Simulation summary

According to HSE06 on r²SCAN geometries, an H atom (of a hydroxyl; nearest O at 1.003 and 1.52 Å; its O has Ga at 1.83 Å (which has 4 O), Zn at 1.97 Å (4 O)) at interstitial H (charge -1; as a hydroxyl; nearest metals Zn at 2.4 Å, Ga at 2.5 Å, Ga at 2.5 Å, In at 2.7 Å and Zn at 3.2 Å) in InGaZnO₄ (amorphous) (remark: such values missed their lab check, which had only other elements; a learned potential made the glass; metals trap two of the electrons, and in HSE06 such forms are almost never as stable as charge +1; includes a lasting rearrangement of the glass) has a quadrupole coupling C_Q of ²H of 0.180 MHz and a field-gradient asymmetry η of 0.05.

According to r2SCAN meta-GGA, Cl-for-Si substitution at the Ru(0001)/Si-terminated CoSi₂(111) CSL interface (1 solute per 0.86 nm², 7:13 surface unit cell match, twist angle 5.2°, Ru strain 2% and 2%) (remark: this method missed its lab check; an idealized interface, with no sites tried inside the Ru; the conductor would break within itself first) has a Rice-Wang change in the work of separation per solute atom (negative if embrittling) (solute on the CoSi2 fracture surface) of -3.09 eV and a change in the work of separation per area (solute on the CoSi2 fracture surface) of -0.58 J/m².

According to r²SCAN on r²SCAN+rVV10 geometries, adsorbed atomic O on amorphous SiO2 with 4.1 OH per nm² (coverage 0.69 per nm²) (remark: one small patch, and a learned potential made the glass; the surface is metastable, as it has a lower form; a bond of the surface opens) has a shift of the vacuum level by the adsorbate (relative to the adsorbate-free surface) of -0.06 eV.

As measured, SiC (4H, P63mc) has a defect level below the conduction band of 275 meV (for S, donor, hexagonal site (assignment uncertain), Hall effect) and a defect level below the conduction band of 410 meV (for S, donor, deeper level, assigned to cubic site, Hall effect). At the DD-r²SCAN level, sulfur replacing silicon (S(Si)) in 4H-SiC (at the k site of Si, total magnetic moment 1 μ_B for q = +1 and 0 μ_B for q = 0) (remark: the same atoms are lower as another defect) shows a transition level above valence band (+1/0) of 2.40 eV and a transition level below conduction band (+1/0) of 1.10 eV.

At the optB88-vdW//rev-vdW-DF2 level, CCHCHC(C)O* dissociation into CCHCHCO* and C* on Ir(211) (remark: not checked against measurements) shows a reaction energy (each species adsorbed separately) of -0.29 eV.

According to DD-PBE0 on HSE06 geometries, the oxygen–oxygen complex (Oᵢ–Oᵢ) in corundum (Al₂O₃) (charge -1, spin 1/2, about C1 symmetry, nucleus: O with 4 Al at 1.83 to 1.99 Å, 2.29 Å from the atom with the most spin) (remark: this charge is never the stable one) has an isotropic ¹⁷O hyperfine coupling a of -10.2 MHz, an axial ¹⁷O hyperfine coupling b (A∥ = a + 2b) of -3.20 MHz, a quadrupole coupling eQVzz/h of ¹⁷O of 2.49 MHz and a net spin on the atom (in its Voronoi cell) of 0.016 electrons.

At the DFT (PBEsol) level, the Σ19 (331)[1-10] symmetric tilt grain boundary in diamond-cubic C (remark: not checked against measurements) shows a work of separation of 8.72 J/m².

According to DFT (PBEsol), rutile-phase TiO₂ ((101) film, -1% epitaxial strain, P21/c structure) (remark: not checked against measurements) has a lowest zone-center optical phonon (24-atom cell, no LO-TO splitting) of 32 cm-1 and a highest zone-center optical phonon (24-atom cell, no LO-TO splitting) of 810 cm-1.

According to harmonic transition-state theory on r²SCAN+rVV10//rev-vdW-DF2, the Al(CH₃)₃Cl* fragmentation step giving Al(CH₃)₂Cl* + CH₃* on an Rh(111) slab (remark: the same calculation in rev-vdW-DF2 missed its lab check on barriers; an earlier saddle may be higher; the slab's lower magnetic state isn't used) has a log10 of the backward rate constant in s⁻¹ (300 °C, per site at unit coverages) of -0.9.

At the HSE06 on r²SCAN+rVV10 geometries level, Pbcn-phase HfO₂ with Nd substituting 6.25% of the cations, compensated by O vacancies at 1.56% of O sites (zero external stress, random alloy modelled by one Hf₃₀Nd₂O₆₃ SQS) (remark: not checked against measurements; 4f levels left out) shows a highest filled level relative to the polar Pca21 phase's (aligned at the anions) of -0.25 eV and a lowest empty level relative to the polar Pca21 phase's (aligned at the anions) of -0.28 eV.

At the r2SCAN meta-GGA level, intermetallic KGa (space group Pnma, orthorhombic) (structure optimized with r2SCAN, axes chosen so that a > c > b) shows a ballistic conductance per area (across the (001) plane) of 0.0447 ×10¹⁵ S/m², a ballistic conductance per area (across the (100) plane) of 0.0390 ×10¹⁵ S/m², a ballistic conductance per area (across the (010) plane) of 0.273 ×10¹⁵ S/m², a ballistic conductance per area (across the (110) plane) of 0.250 ×10¹⁵ S/m², a ballistic conductance per area (across the (101) plane) of 0.0456 ×10¹⁵ S/m² and a ballistic conductance per area (across the (011) plane) of 0.225 ×10¹⁵ S/m².

At the r²SCAN+rVV10//rev-vdW-DF2 level, the surface step Al(C₂H₅)₃Br* + TaBr₄* → Al(C₂H₅)₂Br* + Ta(C₂H₅)Br₄* on the aluminum-terminated (110) face of Al₃Ta (remark: the same calculation in rev-vdW-DF2 missed its lab check; the barrier may be too low, as DFT didn't follow the whole path) shows an activation barrier from the separately adsorbed reactants of 1.80 eV.

At the r²SCAN+rVV10 level, Zn-doped m-ZrO₂ (P21/c), 3.12 cat% Zn, with 1.56% compensating O vacancies (zero external stress, random alloy modelled by one Zr₃₁ZnO₆₃ SQS) (remark: not checked against measurements) shows a shortest edge of the pseudocubic cell of 5.135 Å, a middle edge of the pseudocubic cell of 5.218 Å and a longest edge of the pseudocubic cell of 5.298 Å.

At the r²SCAN+rVV10 level, the etch step *Ru + *Br → RuBr(g) (the Ru is an adatom, and takes Br from the terrace) on Ru(0001) + 1.0 Br nm⁻² (terrace) (periodic surface cell, 1.01 nm² in area) (remark: not checked against measurements; the open-shell product is less sure) shows an overall barrier (largest rise from any state to a later one, desorption included) of 5.77 eV.

According to ωB97M-V//ωB97X-D3(BJ), cleavage of free SiH₂(NSi₂H₆)⁺ into SiH(NSi₂H₆) and H with the charge retained on the H fragment (remark: not checked against measurements) has a dissociation energy at 0 K of 9.14 eV.

At the r2SCAN meta-GGA level, In at the bcc Mo Σ5 (210)[001] symmetric tilt GB (replacing Mo at the grain-boundary plane, solute density 1/0.89 nm⁻²) (remark: this method missed its lab check) shows a segregation energy from a substitutional site in bulk Mo (negative if bound) of -0.26 eV.

According to rev-vdW-DF2, the reaction CCHCC* → CHC* + C2* on Co(0001) (remark: this method missed its lab check) has an activation barrier from the adsorbed reactant of 1.18 eV.

At the scalar-relativistic Hartree-Fock level, an isolated pair of neutral Br and Au atoms (lowest electronic state found, classical scattering by the repulsive part of the potential, by centre-of-mass energy) (remark: not checked against measurements) shows a momentum-transfer cross section (at 100 eV) of 4.98 Å², a momentum-transfer cross section (at 300 eV) of 3.27 Å², a momentum-transfer cross section (at 1000 eV) of 1.88 Å² and a momentum-transfer cross section (at 3000 eV) of 1.03 Å².

According to PBE0-D3(BJ) on r²SCAN+rVV10 geometries, one CO2 molecule in organosilicate glass (SiCOH) with one methyl group to three Si (modelled as Si30C10O55H30) (at one cell's bottleneck, centred 2.33 Å from the nearest atom of the undisturbed glass, closest contact O to H 2.23 Å) (remark: not checked against measurements; the glass is a bond-switching model) has a barrier to permeation (highest point of the easiest path through the glass, relative to the free gas) of -0.08 eV and a barrier to diffusion (highest point of the easiest path through the glass, relative to the lowest site) of 0.25 eV.

According to PBE0-D3(BJ)//ωB97X-D3(BJ), the gas-phase dissociative electron attachment e⁻ + ZrCp(NH2)2 → ZrCp(NH2)⁻ + NH2 (remark: not checked against measurements; a ground state's spin is unsure) has a thermochemical threshold energy at 0 K of 3.92 eV.

According to r²SCAN+rVV10, the etch step *NiF + *F → NiF2(g) (the Ni is an adatom, and takes F from the terrace) on NiAl(110) with 4.3 F per nm² on its terrace (0.92 nm² cell) has a zero-point correction to the activation barrier of -0.02 eV.

According to rev-vdW-DF2 on r²SCAN+rVV10 geometries, single Ir atom on freestanding 1T-TiS₂ monolayer with one S vacancy in the top S layer (remark: not checked against measurements; assumes that the spin changes freely) has a barrier to pass through the sheet from where it lands (from above) of 1.00 eV and a barrier to pass through the sheet from where it lands (from below) of 1.61 eV.

At the scalar-relativistic PBE0 level, a neutral H atom interacting with a neutral Ti atom in vacuum (lowest-lying state found, unrestricted orbitals) (remark: unlike r2SCAN's) shows a net number of unpaired spins (0.6 Å apart) of 1, a net number of unpaired spins (0.9 Å apart) of 1 and a net number of unpaired spins (1 Å apart) of 1.

At the LC-ωPBE-D3(BJ)/SMD//B3LYP-D4 with no outer waters level, the aqueous equilibrium [Al(H2O)6]³⁺ + C6H4O2²⁻ ⇌ [Al(C6H4O2)(H2O)4]⁺ + 2 H2O (ligand, in any protonation state: catecholate) (remark: the same calculation in ωB97M-V/SMD missed its lab check; the method's mean absolute error on like measurements is 8.8 log units) shows a log10 of the binding constant at 25 °C of 42.4.